| Formula | Case | Theory | Result |
|---|---|---|---|
| gaseous SnCl3(OSiMe3)⁻ | doublet, anion of: trichloro(trimethylsiloxo)tin | ωB97X-D3(BJ) | maximum Hirshfeld N_α − N_β on one Cl atom 0.21; Hirshfeld spin population on the trimethylsiloxo ligand 0.04 |
| EtSH adsorbed on diamond(100)-(2×1), with one H on each dimer atom | adsorbed without dissociation, 0.99/nm² | r2SCAN+rVV10 | net charge of the adsorbed species by Bader partitioning -0.01 e; VL shift upon adsorption -0.23 eV |